Calculated properties

1. monoclinic CaSn(AsO4)2 in #12: r2SCAN calculated band gap 3.2 eV
2. InGaSn3 in P21/m: HSE06 calculated band gap 0.0 eV
3. monoclinic FeV3O8 in #8: HSE06 calculated band gap 2.1 eV
4. cubic Eu4Mg4Fe3H22 in #215: HSE06 calculated band gap 1.9 eV
5. monoclinic K3MoF8 in #15: r2SCAN+U calculated band gap 3.4 eV
6. hexagonal Gd3CuGeS7 in #173: HSE06 calculated band gap 2.7 eV
7. rhombohedral KTl2BiCl6 in #146: HSE06 calculated band gap 4.5 eV
8. orthorhombic FeHf2F11 in #72: HSE06 calculated band gap 5.1 eV
9. monoclinic MgFeGe2O6 in #15: r2SCAN+U calculated band gap 1.3 eV
10. tetragonal BiGa2Se4 in #126: HSE06 calculated band gap 2.8 eV
11. orthorhombic GaTiSe3 in #62: HSE06 calculated band gap 1.2 eV
12. C in Fmmm: HSE06 calculated band gap 0.0 eV [experimental value: C (diamond, Fd-3m): band gap 5.5 eV (298 K)]